a-InGaZnO4 (low density, 5.53 g/cc), O atom (neighbours Ga at 1.80 Å (which has 3 O), Zn at 2.20 Å (5 O), In at 2.22 Å (5 O), In at 2.40 Å (6 O); 2.51 Å from the defect) at an O vacancy (charge +2; the missing O was bonded to 2 In, 1 Ga and 1 Zn; nearest metals Ga at 2.2 Å, In at 2.3 Å, In at 2.6 Å, Zn at 3.7 Å and Zn at 3.7 Å), 1 eV broadening applied, energy calibrant: measured ZnO peak; LAK with a full core hole on r2SCAN geometries (remark: not checked against measurements; a learned potential made the glass; includes a lasting rearrangement of the glass); O K-edge absorption cross section at the 1st of 2 peaks: 1.14 Mb; O K-edge XAS intensity at the top of peak 2 of 2 (as a cross section): 0.82 Mb